First-principles data

DFT-HSE06 predicts that Y-site Ca (Ca_Y) in M'-YTaO4 (1 out of 4) (remark: doubtful: it includes the strain energy of another functional's geometry) has a substitutional energy of 5.33 eV. r²SCAN+D3(BJ)-ATM gives C substituting for N (site 8 of 8) in Hf2Zr5TaN8 (P1) (1 in 16) a substitutional energy of 2.02 eV. MS0 gives S-site Se (Se_S) (site 6 of 6) in MgPb3Sn2S6 (P3m1, trigonal) (1 out of 18) (remark: doubtful: it includes the strain energy of another functional's geometry) a substitutional energy of 0.01 eV. PET-OMat-S+D3(BJ) (machine-learned potential) predicts that Bi-site Zn (Zn_Bi) in skippenite (Bi2Se2Te) (1 out of 14) has a substitutional energy of 0.30 eV. DFT-PBEsol predicts that Ge substituting for C (5-fold site) in Mg2C3 (C2/m) (1 in 24) has a substitutional energy of 2.11 eV. vdW-DF3-opt2 gives Ag-site Au (Au_Ag) (10-fold site) in Ag3Te2 (P2, monoclinic) (1 out of 18) (remark: doubtful: it includes the strain energy of another functional's geometry) a substitutional energy of 0.15 eV. DFT-HSE06 gives Co-site Pd (Pd_Co) in CoSn2 (I4/mcm, tetragonal) (1 out of 8) (remark: doubtful: it includes the strain energy of another functional's geometry) a substitutional energy of -1.55 eV. optPBE-vdW predicts that Ta substituting for Ti in Ti4Co7Ge6 (Im-3m) (1 in 8) (remark: doubtful: it includes the strain energy of another functional's geometry) has a substitutional energy of 0.98 eV. r²SCAN+rVV10 predicts that Ga-site Ir (Ir_Ga) in rock-salt GaN (1 out of 27) has a substitutional energy of 2.49 eV. MACE-MPA-0 (machine-learned potential) predicts that Sn-site Cu (Cu_Sn) (7-fold site) in Ru3Sn7 (Im-3m, cubic) (1 out of 28) has a substitutional energy of 1.23 eV. PET-MAD-S 1.6 (machine-learned potential) gives Si substituting for Sb in Ba2Mg4Sn3Sb (P-4m2) (1 in 4) a substitutional energy of 1.16 eV. DFT-HSE06 gives a substitutional Mg impurity (Mg_Sb) in rhombohedral Sb (R-3m, rhombohedral) (1 out of 32) a substitutional energy of -0.14 eV. r²SCAN+D3(BJ) predicts that Pt-site Rh (Rh_Pt) in 1T-PtSe2 (1 out of 9) has a substitutional energy of -0.33 eV. DFT-r2SCAN predicts that O-site S (S_O) in delafossite YCuO2 (R-3m, rhombohedral) (1 out of 26) has a substitutional energy of 2.87 eV. DFT-PBEsol predicts that Ag-site Pb (Pb_Ag) in 2H delafossite AgAlO2 (1 out of 8) has a substitutional energy of 0.31 eV. MACE-MPA-0 (machine-learned potential) gives Ni-site vanadium (8-fold site) in Ni5Si3 (P63/mcm, hexagonal) (1 out of 20) a substitutional energy of 0.83 eV. optB88-vdW gives Ta-site Nb (Nb_Ta) in TaSnPtS6 (P1, triclinic) (1 out of 4) (remark: doubtful: it includes the strain energy of another functional's geometry) a substitutional energy of -0.15 eV. PET-MAD-S 1.6+D3(BJ) (machine-learned potential) predicts that S-site Br (Br_S) (5-fold site) in SrCuInS3 (Cmcm, orthorhombic) (1 out of 18) has a substitutional energy of 0.02 eV. DFT-r2SCAN predicts that Ni-site Co (Co_Ni) in Zr4FeNi (I422, tetragonal) (1 out of 4) has a substitutional energy of 0.26 eV. MACE-MPA-0 (machine-learned potential) gives Cl substituting for O (site 1 of 2) in Ba2SrO3 (Fddd) (1 in 12) a substitutional energy of 1.25 eV. optB88-vdW gives In-site Ga (Ga_In) in Ca2Zn3In (Cm, monoclinic) (1 out of 4) (remark: doubtful: it includes the strain energy of another functional's geometry) a substitutional energy of -0.25 eV. r²SCAN+rVV10 gives Ir substituting for Bi (site 2 of 2) in GeBi4Te7 (P-3m1) (1 in 12) a substitutional energy of 0.96 eV. SevenNet-0 (machine-learned potential) gives Mg substituting for Ta in TaSi2 (P3212) (1 in 9) a substitutional energy of 2.15 eV. rev-vdW-DF2 predicts that Se substituting for Bi in Bi4Ge3O12 (I-43d) (1 in 8) (remark: doubtful: it includes the strain energy of another functional's geometry) has a substitutional energy of 4.53 eV. DFT-PBEsol predicts that Zn-site Sc (Sc_Zn) (site 2 of 2) in Zn3Ta2O8 (C2/c, monoclinic) (1 out of 6) has a substitutional energy of -2.80 eV. DFT-PBEsol gives Pd-site Pt (Pt_Pd) in antiperovskite PdCu3N (1 out of 8) a substitutional energy of 0.38 eV. DFT-r2SCAN gives Ag-site In (In_Ag) in AgGa2Se4 (P-42m, tetragonal) (1 out of 4) a substitutional energy of -2.00 eV. PET-OMat-S (machine-learned potential) predicts that Pd substituting for Al in Fe3Al (Fm-3m) (1 in 8) has a substitutional energy of 1.31 eV. r²SCAN+rVV10 gives Sr-site Mo (Mo_Sr) (12-fold site) in Ruddlesden–Popper Sr3Ti2O7 (I4/mmm, tetragonal) (1 out of 12) (remark: doubtful: it includes the strain energy of another functional's geometry) a substitutional energy of 7.42 eV. DFT-PBEsol predicts that Al-site In (In_Al) in ZnAl2Te4 (P-42m, tetragonal) (1 out of 8) has a substitutional energy of 0.30 eV. DFT-HSE06 predicts that Bi-site Ag (Ag_Bi) in Sc4ZrNi2Bi (Fmmm, orthorhombic) (1 out of 4) has a substitutional energy of 1.35 eV. PET-OMAD-S (machine-learned potential) predicts that Hf-site Ta (Ta_Hf) (site 1 of 2) in Hf4ZnC2Sb (P-6m2, hexagonal) (1 out of 16) has a substitutional energy of 0.78 eV.